Calculated properties

- hexagonal Li₂ZnO₂ [P6₃/mmc]: r²SCAN+rVV10 density ρ 3.90 g/cc, decomposition energy (negative if stable) 63 meV atom⁻¹, cohesive energy 3.95 eV atom⁻¹
- ThMgAu2Al [P4/nmm]: r²SCAN net magnetic moment μ 0.00 μB per atom